Simulation summary

Crystal & Space group & System & Functional & Remark & Result \\
\hline
promethium triiodide (PmI$_3$) & P6$_3$/mmc, No. 194 & Zr replacing Pm (Zr$_{Pm}$) & the study of a defect in HSE06 (on r2SCAN+rVV10's structures) & 4f levels left out & HSE06 trap depth of the deepest defect level, relative to the nearest band edge 1.11 eV; dopant donor level below the CBM (HSE06) 1.11 eV \\
Cd$_3$BeS$_4$ & I$\bar{4}$2m, No. 121 & La replacing Cd (La$_{Cd}$) & a hydrogen-like model (on r2SCAN's band mass) & a hydrogen-like estimate & HSE06 trap depth of the deepest defect level, relative to the nearest band edge 0.04 eV; La donor level below the conduction band minimum (HSE06) 0.04 eV \\